With HSE06+SOC, we obtain for the MgSeTe (Te fraction 0.9375)/CdSTe (Te fraction 0.9375) interface, (001) orientation, at the in-plane lattice constant of MgTe an electron barrier from the first layer into the second of -1.009 eV, a hole barrier from the first layer into the second of -0.696 eV, a calculated first layer's gap of 2.895 eV and a calculated second layer's gap of 1.189 eV.